Computed values

Within scalar-relativistic r2SCAN, the isolated neutral Al–Rb diatomic system (spin treatment: unrestricted, state: lowest found) is found to have a twice the total spin projection (2S_z) at 2.2 Å of 2, a twice the total spin projection (2S_z) at 2.4 Å of 2, a twice the total spin projection (2S_z) at 2.6 Å of 2 and a twice the total spin projection (2S_z) at 2.8 Å of 2.
Within scalar-relativistic PBE0, the isolated neutral Ca–Zr diatomic system (spin treatment: unrestricted, state: lowest found) (remark: unlike r2SCAN's) is found to have a twice the total spin projection (2S_z) at 0.8 Å of 0.00 and a twice the total spin projection (2S_z) at 2 Å of 0.00.
an isolated pair of neutral S and Zr atoms (lowest electronic state found, spin-unrestricted) was studied in scalar-relativistic r2SCAN, where its twice the total spin projection (2S_z) at 1.3 Å equals 4, its twice the total spin projection (2S_z) at 1.4 Å equals 2, its twice the total spin projection (2S_z) at 1.5 Å equals 2, its twice the total spin projection (2S_z) at 1.6 Å equals 2, its twice the total spin projection (2S_z) at 1.8 Å equals 2 and its twice the total spin projection (2S_z) at 2 Å equals 2.
the isolated neutral F–Cd diatomic system (spin treatment: unrestricted, state: lowest found) was studied in scalar-relativistic MP2 (remark: unlike r2SCAN's), where its twice the total spin projection (2S_z) at 0.25 Å equals 1 and its twice the total spin projection (2S_z) at 0.3 Å equals 1.
Within scalar-relativistic MP2, the isolated neutral B–Ar diatomic system (spin treatment: unrestricted, state: lowest found) (remark: unlike r2SCAN's) is found to have a twice the total spin projection (2S_z) at 0.7 Å of 1.
Within scalar-relativistic r2SCAN, an isolated pair of neutral Cu and Mo atoms (lowest electronic state found, spin-unrestricted) is found to have a twice the total spin projection (2S_z) at 1.3 Å of 3, a twice the total spin projection (2S_z) at 1.4 Å of 5, a twice the total spin projection (2S_z) at 1.5 Å of 5, a twice the total spin projection (2S_z) at 1.6 Å of 5, a twice the total spin projection (2S_z) at 1.8 Å of 5 and a twice the total spin projection (2S_z) at 2 Å of 5.
Within scalar-relativistic MP2, an isolated pair of neutral Co and Sn atoms (lowest electronic state found, spin-unrestricted) (remark: less sure, as one determinant describes the pair poorly; unlike r2SCAN's) is found to have a twice the total spin projection (2S_z) at 1.2 Å of 3, a twice the total spin projection (2S_z) at 1.8 Å of 3 and a twice the total spin projection (2S_z) at 2.2 Å of 3.
an isolated pair of neutral In atoms (lowest electronic state found, spin-unrestricted) was studied in scalar-relativistic r2SCAN, where its twice the total spin projection (2S_z) at 0.35 Å equals 2, its twice the total spin projection (2S_z) at 0.4 Å equals 2, its twice the total spin projection (2S_z) at 0.45 Å equals 2, its twice the total spin projection (2S_z) at 0.6 Å equals 0.00, its twice the total spin projection (2S_z) at 0.7 Å equals 0.00 and its twice the total spin projection (2S_z) at 0.8 Å equals 0.00.
Within scalar-relativistic r2SCAN, the isolated neutral Cu–Xe diatomic system (spin treatment: unrestricted, state: lowest found) is found to have a twice the total spin projection (2S_z) at 1.3 Å of 1, a twice the total spin projection (2S_z) at 1.4 Å of 1, a twice the total spin projection (2S_z) at 1.5 Å of 1, a twice the total spin projection (2S_z) at 1.6 Å of 1, a twice the total spin projection (2S_z) at 1.8 Å of 1 and a twice the total spin projection (2S_z) at 2 Å of 1.
the isolated neutral Al–Ag diatomic system (spin treatment: unrestricted, state: lowest found) was studied in scalar-relativistic MP2 (remark: unlike r2SCAN's), where its twice the total spin projection (2S_z) at 1.3 Å equals 0.00 and its twice the total spin projection (2S_z) at 1.4 Å equals 0.00.
Within scalar-relativistic r2SCAN, the isolated neutral In–Au diatomic system (spin treatment: unrestricted, state: lowest found) (remark: spin-contaminated, so the true ground state's may differ) is found to have a twice the total spin projection (2S_z) at 0.6 Å of 0.00.
the isolated neutral C–Sc diatomic system (spin treatment: unrestricted, state: lowest found) was studied in scalar-relativistic r2SCAN, where its twice the total spin projection (2S_z) at 0.4 Å equals 1, its twice the total spin projection (2S_z) at 0.45 Å equals 1, its twice the total spin projection (2S_z) at 0.5 Å equals 1, its twice the total spin projection (2S_z) at 0.6 Å equals 1, its twice the total spin projection (2S_z) at 0.7 Å equals 1 and its twice the total spin projection (2S_z) at 0.8 Å equals 1.